Simulation summary

The recoil ejection of Hf from the surface of bare HfN(100) (kick along the outward normal to the Hf atom, which has 5 Hf-N bonds to the surface and lies 0.14 Å below the highest atom, 0.82 nm² cell at 0 K, one trajectory after a recoil of 10.5 eV) was studied in r2SCAN molecular dynamics, where its rise of the Hf (at 16.08 fs) equals 0.53 Å, its rise of the Hf (at 32.89 fs) equals 1.06 Å, its rise of the Hf (at 49.74 fs) equals 1.51 Å, its rise of the Hf (at 72.19 fs) equals 2.00 Å, its rise of the Hf (at 103.07 fs) equals 2.53 Å and its rise of the Hf (at 136.75 fs) equals 3.02 Å.